At the LAK + a Boltzmann-Landauer line model level, a polycrystalline fluorite CoSi2 interconnect line with a 0.5 nm nonconducting liner (2:1 depth:width trench, 295 K, diffuse surface scattering, grain length = wire width) (remark: not checked against measurements; some of the line model's inputs missed their lab checks; the grain boundaries' resistance may not be converged; a grain boundary is taken without spin, though a magnetic state lies lower; the grain boundaries' resistance may depend on the cell) shows a resistance per length (8 nm wide trench) of 5070 Ω/μm, a resistance per length (10 nm wide trench) of 2560 Ω/μm, a resistance per length (15 nm wide trench) of 787 Ω/μm, a resistance per length (20 nm wide trench) of 354 Ω/μm and a resistance per length (50 nm wide trench) of 33.8 Ω/μm.
According to rev-vdW-DF2//r²SCAN+rVV10, 3-hexyne adsorbed on amorphous Si3N4 with 4.3 NH2 and 4.3 NH per nm² (coverage 0.86 per nm², intact) (remark: not checked against measurements; one small patch, and a learned potential made the glass; the surface is metastable, as it has a lower form; at best metastable, as a reacted form is lower in r2SCAN+rVV10) has an adsorption energy (negative if bound) of -0.69 eV.
At the DD-PBE0 level, H at an interstitial site in a-Ga₂O₃ (E_F at CBM, ½H₂ as reference state, 180-atom structure no. 8) (remark: a learned potential made the glass; not checked against measurements; includes a lasting rearrangement of the glass) shows a formation energy at the most stable site (charge -1, as a hydroxyl beside two trapped electrons) of -0.06 eV.
According to RPBE, a coherently strained Ni film on fcc-Co(100) (remark: the same calculation in r2SCAN+rVV10 missed its lab check on wetting) has an energy per atom to add monolayer 1 from the unstrained bulk metal (negative if it wets) of -0.13 eV, an energy per atom to add monolayer 2 from the unstrained bulk metal of 0.03 eV, an energy per atom to add monolayer 3 from the unstrained bulk metal of -0.02 eV, a change in surface energy from the first monolayer, against the bulk metal of -0.33 J/m², a binding energy per atom of the first monolayer against free atoms (positive if bound) of 4.26 eV and an energy per atom to bury the first monolayer under the substrate's top layer of 0.17 eV.
According to ωB97M-V//PBE0-D3(BJ), the gas-phase reaction TaCl5 + HF → TaFCl4 + HCl (remark: not checked against measurements; the reactants first form a complex; the barrier from the reactants' complex may be much higher) has an activation enthalpy at 298 K (one step, from separated reactants) of -6.0 kJ/mol, a Gibbs energy of activation at 298 K and 1 bar (one step, from separated reactants) of 35 kJ/mol, a Gibbs energy of activation at 500 K and 1 bar (one step, from separated reactants) of 63 kJ/mol and a Gibbs energy of activation at 700 K and 1 bar (one step, from separated reactants) of 91 kJ/mol.
At the r²SCAN+rVV10 level, monoclinic (P21/c) ZrO2 with Sc on 3.12% of the cation sites and F on 1.56% of the anion sites (stress-free, one quasi-random Zr31ScO63F cell) shows a mean static permittivity (at fixed strain) of 19.5, a lowest principal static permittivity (at fixed strain) of 16.0, a middle principal static permittivity (at fixed strain) of 20.5 and a highest principal static permittivity (at fixed strain) of 22.0.
At the PBE0-D3(BJ) on r²SCAN+rVV10 geometries level, one N2 molecule in densified vitreous SiO₂ (at one supercell's bottleneck, ringed by 9 Si and 9 O atoms and centred 2.12 Å from the nearest atom of the empty host, with a closest N–O contact of 2.42 Å) (remark: not checked against measurements; the glass is a bond-switching model) shows a barrier to permeation (highest point of the easiest path through the glass, relative to the free gas) of 2.14 eV and a barrier to diffusion (highest point of the easiest path through the glass, relative to the lowest site) of 2.03 eV.
At the ωB97M-V/SMD//B3LYP-D4 level, the transition state in the aqueous cleavage of the In-N bond of In(OH)2(H2O)-NHIn(OH)2(H2O) (a cluster model of InN) by acid hydrolysis with H3O⁺ (3 further explicit waters, etchant at 1 mol/L, hydrolysis; at this point: In-N breaks and 2 H transfers) shows a In-N Wiberg bond order (bond to the leaving group) of 0.12, an intrinsic atomic orbital charge on the central In of 1.61 e and an intrinsic atomic orbital charge on the leaving N of -1.01 e.
At the r²SCAN-D4//ωB97X-D3(BJ) level, the gas-phase dissociative electron attachment e⁻ + Rh(MeCp) → Rh⁻ + MeCp (remark: not checked against measurements; an atom's spin-orbit lowering may be too small) shows a thermochemical threshold energy at 0 K of 2.01 eV.
According to ωB97M-V//PBE0-D3(BJ), the gas-phase reaction TaF3(OH)2 → TaF2(OH)2 + F has a bond dissociation enthalpy at 298 K of 582.9 kJ/mol, a Gibbs energy of reaction at 298 K and 1 bar of 541 kJ/mol, a Gibbs energy of reaction at 500 K and 1 bar of 512 kJ/mol and a Gibbs energy of reaction at 700 K and 1 bar of 482 kJ/mol.
According to RPBE on rescaled r²SCAN geometries, the H-H pair (interstitial H) in Ru in P63/mmc (96-site supercell, 2.25 Å apart, sharing 3 host neighbours, each H beside 6 Ru) (remark: not checked against measurements) has a binding energy (positive if they attract) of -0.030 eV.
At the DD-r²SCAN level, a P_O center in rutile tin dioxide in P4₂/mnm, tetragonal (energetically preferred configuration in each charge state) (remark: the same atoms are lower as another defect; a doubtful state; not checked against measurements) shows a relaxation volume (charge +3, Fermi level at the valence band top) of 21.3 Å³, a relaxation volume (charge +3, Fermi level at the conduction band bottom) of 47.1 Å³, a slope of the formation energy with tensile biaxial strain in the (001) plane (charge +3, Fermi level at the valence band top) of -426 meV/%, a slope of the formation energy with tensile strain under uniaxial stress along [100] (charge +3, Fermi level at the valence band top, minimum over orientations) of -111 meV/% and a slope of the formation energy with tensile strain under uniaxial stress along [100] (charge +3, Fermi level at the valence band top, maximum over orientations) of -58 meV/%.
According to optB88-vdW//rev-vdW-DF2, SiH3SiH2 adsorbed on Si-terminated TaSi2(10-12) precovered with 9.2 Cl per nm² (1.53 nm² cell) (remark: the same calculation in rev-vdW-DF2 missed its lab check on clean surfaces; the surface itself rearranges; the layer rearranges into a higher form than its reference, and a lower one may exist; may include a further rebuilding of the surface; the layer is metastable) has a formation energy (against SiH4(g) and H2(g)) of 0.59 eV and a change in adsorption energy from the clean surface (positive if weaker) of 1.59 eV.
According to RPBE//r²SCAN+rVV10, Si(100)-(2×1):H (one H on each dimer atom) after adsorbing 3.4 HCl per nm² (1.18 nm² supercell) (remark: a rebuilt layer, which a real surface needn't reach; r2SCAN+rVV10 missed its lab check on level shifts) has a shift of the vacuum level from the unmodified surface (against the potential deep in the slab) of 0.49 eV.
At the PBEsol on r²SCAN geometries level, In migration by the vacancy mechanism in NiSi in Pnma (on Si's site, paired with a vacancy of Si, axes b < a < c) (remark: not checked against measurements) shows a solute-vacancy binding energy (positive if they attract) of 0.20 eV.
At the r²SCAN-D4/SMD//B3LYP-D4 level, the aqueous-phase oxidation of the germanium–silicon bond in GeH₂(SiH₃)-SiH₃ (a model cluster for SiGe) using H₂O₂ as the oxidant along with HCl (3 additional explicit water molecules, 1 M preassociated etchant, single-step oxidation) (remark: this method missed its lab check; ωB97M-V's barriers for Ge and SiGe are far above those from measured etch rates) shows a Gibbs energy barrier at 25 °C (largest rise from the reactants or any minimum reached first) of 88.6 kJ/mol and a log10 of the Eyring rate per bond in s⁻¹ (25 °C, 1 mol/L of preassociated etchant) of -2.7.
According to r²SCAN-D4//ωB97X-D3(BJ), the process Ti(SiCl₃)Cl₃(g) + e⁻ → Ti(SiCl₃)Cl₂(g) + Cl⁺(g) + 2e⁻ (remark: not checked against measurements) has a thermochemical threshold energy at 0 K of 17.01 eV.
At the RPBE//rev-vdW-DF2 level, the reaction SiHCH3* → SiCH3* + H* on Si-terminated NiSi2(111) (remark: not checked against measurements) shows a reaction energy (each species adsorbed separately) of -0.14 eV.
According to DFT-PBEsol, La-doped wurtzite GaN with La on 33.3% of cation sites ((0001) monodomain film, in-plane biaxial strain -2%, a single quasi-random Ga₃₂La₁₆N₄₈ configuration) (remark: not checked against measurements; functionals disagree widely) has a piezoelectric constant e33 of 0.28 C/m².
According to r²SCAN+rVV10, HfF₄/β-Mo₂N(001) (clean surface) (associative (non-dissociative) adsorption at 0.69 nm⁻²) (remark: the surface is metastable, as it has a lower form) has a shortest bond from adsorbate F to surface Mo of 2.19 Å and a largest change in Hf-F bond length on adsorption of 0.145 Å.
According to ωB97M-V/C-PCM//B3LYP-D4, aqueous In-O scission with HF as the etching species (InF₂(H₂O)-OIn(OH)₂(H₂O) cluster for In₂O₃) (3 additional explicit waters, etchant concentration 1 mol/L, via initial coordination of the entering group to the metal) (remark: this method missed its lab check; the metal has fewer neighbors than in many solids, so may react far more easily than its film; the metal may hold too few waters; ωB97M-V's barriers on metals are below measured ones; forms with a further bridge, which can be much lower, were left out) has a Gibbs energy barrier at 25 °C (largest rise from the reactants or any minimum reached first) of 60.4 kJ/mol and a log10 of the Eyring rate per bond in s⁻¹ (25 °C, 1 mol/L of etchant) of 2.2.
According to rev-vdW-DF2, one As atom filling a monovacancy 3.7 Å beneath the Rh(100) surface (remark: this method missed its lab check on pure metals) has a substitution energy (As taken from gaseous AsH3 minus 3/2 H2, Rh returned to solid Rh) of -0.81 eV.
According to HSE06 on r²SCAN geometries, the antiphase boundary on (110) in CdTe in F-43m (after sliding sideways from the ideal structure, under 3% tensile strain along the plane's normal, counting the work against that constant stress, repeated every 31 Å) (remark: not checked against measurements) has a calculated band gap narrowing of 0.617 eV, a valence band edge relative to the perfect crystal's of 0.451 eV, a conduction band edge relative to the perfect crystal's of -0.167 eV and a calculated band gap without the fault of 1.351 eV.
At the DFT-HSE06 level, Va_Ga–Si_Ga in GaN (gallium nitride) (charge 0, spin 1, about C1 symmetry, nucleus: Ga with 4 N at 1.92 to 1.95 Å, 1.92 Å from the atom with the most spin) (remark: the ground state is unsure) shows a quadrupole coupling eQVzz/h of ⁶⁹Ga of 11.5 MHz, a field-gradient asymmetry η of 0.27, a net spin on the atom (in its Voronoi cell) of -0.005 electrons, a net s spin on the atom (in its PAW sphere) of -0.006 electrons, a net p spin on the atom (in its PAW sphere) of -0.011 electrons and a net d spin on the atom (in its PAW sphere) of 0.009 electrons.